{"formula": "RuRh2Co", "sg": "R-3m", "xc": "vdW-DF", "calculated band gap [eV]": 0.0}
{"formula": "Co2PtNiAl2", "sg": "P4mm", "case": "(110) surface, 3.9 Å film", "xc": "PBEsol+DMFT", "calculated band gap [eV]": 0.0}
{"formula": "Fr6Ga8Sn", "sg": "Cm", "case": "middle pair", "xc": "HSE06", "remark": "doubtful: it includes the strain energy of another functional's geometry", "binding energy Eb of the defect pair (negative for attraction) [eV]": 0.234}
{"formula": "Sr₂AgZn₄Ga₃", "sg": "C222, orthorhombic", "case": "Hg incorporated on the Ga sublattice (Hg_Ga) (5-fold site), on 1 of 9 sublattice sites", "xc": "AM05", "average DOS within approximately ±0.4 eV of the Fermi level [states/eV per atom]": 0.402}
{"formula": "CaInN", "sg": "P4/nmm", "xc": "r2SCAN", "lattice constant a [Å]": 3.653, "lattice parameter c [Å]": 8.208, "ρ [g/cm3]": 5.121, "average nearest-neighbor distance [Å]": 2.165, "smallest interatomic separation [Å]": 2.069}
{"formula": "FeCoNiB₃", "sg": "Pm, monoclinic", "xc": "PBEsol+DMFT", "largest persistent d-electron local moment in the paramagnet [μB]": 0.513, "max. d-shell μ_inst [μB]": 1.764}
{"formula": "Zr₂Nb₃Fe", "sg": "R-3m, rhombohedral", "case": "Ru incorporated on the Fe sublattice (Ru_Fe), on 1 of 4 sublattice sites", "xc": "PET-OMat-S (machine-learned potential)", "substitutional energy [eV]": -0.9}
{"formula": "Y₂IrGa₃", "sg": "P6₃/mmc, hexagonal", "case": "Si incorporated on the Ga sublattice (Si_Ga), on 1 of 18 sublattice sites", "xc": "HISS", "average DOS within approximately ±0.4 eV of the Fermi level [states/eV per atom]": 0.364}